## CoAg3Al3 (R3m)
PET-OMat-S (machine-learned potential) results
compression modulus: 96 GPa

## SnAl2GeP4 (Amm2), Amm2 order with 100% unlike pairs
PET-MAD-S 1.6 (machine-learned potential) results
compression modulus: 55 GPa

## W3TaS6Se2 (P3m1)
rVV10 results
compression modulus: 57 GPa

## CdHgSe2 (R3m)
PET-OMat-S+D3(BJ) (machine-learned potential) results
compression modulus: 48 GPa

## cadmium metasilicate (R-3), on the lattice of ZnSiO3
PET-OMat-S (machine-learned potential) results
compression modulus: 305 GPa

## SrAu2Se2 (C2/c)
PBEsol results
compression modulus: 43 GPa

## Cr2Fe3Sn3 (Pmmm)
SevenNet-0 (machine-learned potential) results
compression modulus: 95 GPa

## CuPbF6 (P-31c)
SevenNet-0 (machine-learned potential) results
compression modulus: 24 GPa

## titanium orthosilicate (Pmmm)
PBEsol results
compression modulus: 249 GPa

## LiHg2GaSe4 (I-4)
PBEsol results
compression modulus: 44 GPa

## CsCd4Bi3 (P4/mmm)
MACE-MPA-0 (machine-learned potential) results
compression modulus: 14 GPa

## PtIr2Si2 (P-3m1)
PET-OMat-S (machine-learned potential) results
compression modulus: 207 GPa

## HfZr2TiN4 (Fmmm)
MACE-MPA-0 (machine-learned potential) results
compression modulus: 263 GPa

## MgTiCdGa (Pmmm)
PET-OMat-S (machine-learned potential) results
compression modulus: 77 GPa

## MgNa2SiSe4 (I-42m)
PBEsol results
compression modulus: 33 GPa

## CdHg3ZnSe5 (Imm2)
PET-MAD-S 1.6 (machine-learned potential) results
compression modulus: 49 GPa